DFT results

Mg₂Zn₂As₂Te (R3̄m) was studied in HSE06+D3, where its volume equals 19.9 Å³/atom.

Within r2SCAN+U, iridium molybdenum oxide (IrMoO₄) (P2/c) is found to have a volume of 11.0 Å³/atom.